Task: estimate the r2SCAN+rVV10 result for P42/nmc-phase ZrO<sub>2</sub> (tetragonal) (epitaxially strained to the (101) plane of the polar phase at -1% biaxial strain, in its own lowest-energy orientation) (remark: not checked against measurements).
Answer: ⟨ε<sub>∞</sub>⟩ 5.10

Q: What does r2SCAN meta-GGA give for polar orthorhombic (Pca21) HfO<sub>2</sub> with Ti on 9.38% of the cation sites (σ = 0, single SQS configuration, Hf<sub>29</sub>Ti<sub>3</sub>O<sub>64</sub>) (remark: not checked against measurements)?
A: The ⟨ε<sub>∞</sub>⟩ is 4.88.

Task: estimate the GGA-PBEsol result for polar Pca2₁ ZrO<sub>2</sub> with cation-site fractions of 3.12% Sc and 3.12% Nb (σ = 0, single SQS configuration, Zr<sub>30</sub>ScNbO<sub>64</sub>) (remark: not checked against measurements).
Answer: ⟨ε<sub>∞</sub>⟩ 5.57

Q: What does GGA-PBEsol give for P42/nmc-phase HfO<sub>2</sub> whose cation sites are 6.25% Y and whose O sites are 1.56% vacant, the vacancies compensating the dopant (lattice-matched to the polar phase's (001) plane under +1% biaxial strain, own minimum-energy orientation, cation disorder from a single Hf<sub>30</sub>Y<sub>2</sub>O<sub>63</sub> SQS) (remark: not checked against measurements; the tetragonal cell is distorted, and is tetragonal only on average)?
A: The ⟨ε<sub>∞</sub>⟩ is 4.96.

Task: estimate the DFT-LDA result for polar orthorhombic (Pca21) ZrO<sub>2</sub> with Te on 12.5% of the cation sites (σ = 0, single SQS configuration, Zr<sub>28</sub>Te<sub>4</sub>O<sub>64</sub>) (remark: not checked against measurements).
Answer: ⟨ε<sub>∞</sub>⟩ 5.83

Task: estimate the r2SCAN meta-GGA result for the tetragonal polymorph of HfO<sub>2</sub> (P42/nmc) with silicon replacing 6.25% of the host cations (lattice-matched to the polar phase's (111) plane under +3% biaxial strain, own minimum-energy orientation, cation disorder from a single Hf<sub>30</sub>Si<sub>2</sub>O<sub>64</sub> SQS) (remark: not checked against measurements; the tetragonal cell is distorted, and is tetragonal only on average).
Answer: ⟨ε<sub>∞</sub>⟩ 4.57

Task: estimate the GGA-PBEsol result for Al,Sc-codoped m-Hf<sub>0.5</sub>Zr<sub>0.5</sub>O<sub>2</sub> (P21/c), 3.12% Al and 3.12% Sc per cation site, compensating V_O on 1.56% of O sites (σ = 0, single SQS configuration, Hf<sub>15</sub>Zr<sub>15</sub>AlScO<sub>63</sub>) (remark: not checked against measurements).
Answer: ⟨ε<sub>∞</sub>⟩ 5.06

Task: estimate the r2SCAN+rVV10 result for Dy-doped m-HfO<sub>2</sub> (P21/c), 12.5 cat% Dy, with 3.12% compensating O vacancies (σ = 0, single SQS configuration, Hf<sub>28</sub>Dy<sub>4</sub>O<sub>62</sub>) (remark: not checked against measurements).
Answer: ⟨ε<sub>∞</sub>⟩ 4.47

Task: estimate the GGA-PBEsol result for Nd-doped m-ZrO<sub>2</sub> (P21/c), 6.25 cat% Nd, with 1.56% compensating O vacancies (σ = 0, single SQS configuration, Zr<sub>30</sub>Nd<sub>2</sub>O<sub>63</sub>) (remark: not checked against measurements).
Answer: ⟨ε<sub>∞</sub>⟩ 5.25

Q: What does DFT-LDA give for ZrO<sub>2</sub> in the polar orthorhombic Pca2_1 structure with La replacing 12.5% and Ce replacing 6.25% of the cations, charge-balanced by vacancies on 3.12% of the O sites (σ = 0, single SQS configuration, Zr<sub>26</sub>La<sub>4</sub>Ce<sub>2</sub>O<sub>62</sub>) (remark: not checked against measurements; the polar phase is strongly distorted)?
A: The ⟨ε<sub>∞</sub>⟩ is 5.55.

Task: estimate the GGA-PBEsol result for the tetragonal polymorph of HfO<sub>2</sub> (P42/nmc) with 12.5% of its cation sites taken by Y and 12.5% by Nb (σ = 0, single SQS configuration, Hf<sub>24</sub>Y<sub>4</sub>Nb<sub>4</sub>O<sub>64</sub>) (remark: not checked against measurements; the tetragonal cell is distorted, and is tetragonal only on average).
Answer: ⟨ε<sub>∞</sub>⟩ 5.26

Task: estimate the GGA-PBEsol result for tetragonal Hf<sub>0.5</sub>Zr<sub>0.5</sub>O<sub>2</sub> (P42/nmc) whose cation sites are 6.25% Al and 6.25% Sc and whose O sites are 3.12% vacant for charge compensation (σ = 0, single SQS configuration, Hf<sub>14</sub>Zr<sub>14</sub>Al<sub>2</sub>Sc<sub>2</sub>O<sub>62</sub>) (remark: not checked against measurements; the tetragonal cell is distorted, and is tetragonal only on average; the cell is held, and may deform if free).
Answer: ⟨ε<sub>∞</sub>⟩ 5.15

Q: What does r2SCAN+rVV10 give for Sn-doped monoclinic Hf<sub>0.5</sub>Zr<sub>0.5</sub>O<sub>2</sub> (P21/c) with 12.5% of cation sites substituted (σ = 0, single SQS configuration, Hf<sub>14</sub>Zr<sub>14</sub>Sn<sub>4</sub>O<sub>64</sub>) (remark: not checked against measurements)?
A: The ⟨ε<sub>∞</sub>⟩ is 4.70.

Task: estimate the DFT-LDA result for ZrO<sub>2</sub> in the polar orthorhombic Pca2_1 structure with Y replacing 12.5% and Ti replacing 6.25% of the cations, charge-balanced by vacancies on 3.12% of the O sites (σ = 0, single SQS configuration, Zr<sub>26</sub>Y<sub>4</sub>Ti<sub>2</sub>O<sub>62</sub>) (remark: not checked against measurements; the polar phase is strongly distorted).
Answer: ⟨ε<sub>∞</sub>⟩ 5.40

Task: estimate the GGA-PBEsol result for polar o-ZrO<sub>2</sub> with 12.5% of the cations replaced by La, placed by filling adjacent cation planes normal to its b axis in turn, and 3.12% of the O sites vacant for compensation (Zr<sub>28</sub>La<sub>4</sub>O<sub>62</sub> periodic cell, no epitaxial constraint, relaxed lattice) (remark: not checked against measurements).
Answer: ⟨ε<sub>∞</sub>⟩ 5.39

Q: What does r2SCAN+rVV10 give for polar Pca2₁ Hf<sub>0.5</sub>Zr<sub>0.5</sub>O<sub>2</sub> with cation-site fractions of 12.5% Gd and 12.5% Nb (σ = 0, single SQS configuration, Hf<sub>12</sub>Zr<sub>12</sub>Gd<sub>4</sub>Nb<sub>4</sub>O<sub>64</sub>) (remark: not checked against measurements)?
A: The ⟨ε<sub>∞</sub>⟩ is 5.03.

Task: estimate the DFT-LDA result for polar Pca2₁ Hf<sub>0.5</sub>Zr<sub>0.5</sub>O<sub>2</sub> with cation-site fractions of 12.5% Sc and 12.5% Ta (σ = 0, single SQS configuration, Hf<sub>12</sub>Zr<sub>12</sub>Sc<sub>4</sub>Ta<sub>4</sub>O<sub>64</sub>) (remark: not checked against measurements).
Answer: ⟨ε<sub>∞</sub>⟩ 5.44

Q: What does r2SCAN+rVV10 give for Be-doped m-Hf<sub>0.5</sub>Zr<sub>0.5</sub>O<sub>2</sub> (P21/c), 6.25 cat% Be, with 3.12% compensating O vacancies (σ = 0, single SQS configuration, Hf<sub>15</sub>Zr<sub>15</sub>Be<sub>2</sub>O<sub>62</sub>) (remark: not checked against measurements)?
A: The ⟨ε<sub>∞</sub>⟩ is 4.55.

Task: estimate the r2SCAN+rVV10 result for polar Pca2₁ HfO<sub>2</sub> with cation-site Nb and anion-site N fractions of 3.12% and 1.56% respectively (σ = 0, single SQS configuration, Hf<sub>31</sub>NbO<sub>63</sub>N) (remark: not checked against measurements).
Answer: ⟨ε<sub>∞</sub>⟩ 4.84

Q: What does GGA-PBEsol give for polar orthorhombic ZrO<sub>2</sub> (space group 29) with cation-site Sm at 12.5% and compensating O vacancies on 3.12% of the O sublattice (σ = 0, single SQS configuration, Zr<sub>28</sub>Sm<sub>4</sub>O<sub>62</sub>) (remark: not checked against measurements; a more distorted form of the stress-free polar phase is lower)?
A: The ⟨ε<sub>∞</sub>⟩ is 5.32.

Task: estimate the r2SCAN+rVV10 result for the tetragonal polymorph of ZrO<sub>2</sub> (P42/nmc) with cerium replacing 6.25% of the host cations (lattice-matched to the polar phase's (001) plane under -3% biaxial strain, own minimum-energy orientation, cation disorder from a single Zr<sub>30</sub>Ce<sub>2</sub>O<sub>64</sub> SQS) (remark: not checked against measurements).
Answer: ⟨ε<sub>∞</sub>⟩ 5.22

Task: estimate the DFT-LDA result for P42/nmc-phase ZrO<sub>2</sub> with 3.12% O-site vacancies left uncompensated (epitaxially matched to polar-phase (111) at 0% in-plane biaxial strain, oriented to minimize its own energy, Zr<sub>32</sub>O<sub>62</sub> cell) (remark: not checked against measurements).
Answer: ⟨ε<sub>∞</sub>⟩ 6.25

Q: What does HSE06 hybrid DFT give for Hf<sub>0.5</sub>Zr<sub>0.5</sub>O<sub>2</sub> in the polar orthorhombic Pca2_1 structure with Y replacing 3.12% and Ga replacing 3.12% of the cations, charge-balanced by vacancies on 1.56% of the O sites (σ = 0, single SQS configuration, Hf<sub>15</sub>Zr<sub>15</sub>YGaO<sub>63</sub>) (remark: not checked against measurements)?
A: The ⟨ε<sub>∞</sub>⟩ is 4.49.

Q: What does HSE06 hybrid DFT give for P42/nmc-phase Hf<sub>0.5</sub>Zr<sub>0.5</sub>O<sub>2</sub> whose cation sites are 12.5% La and whose O sites are 3.12% vacant, the vacancies compensating the dopant (σ = 0, single SQS configuration, Hf<sub>14</sub>Zr<sub>14</sub>La<sub>4</sub>O<sub>62</sub>) (remark: not checked against measurements; the tetragonal cell is distorted, and is tetragonal only on average)?
A: The ⟨ε<sub>∞</sub>⟩ is 4.50.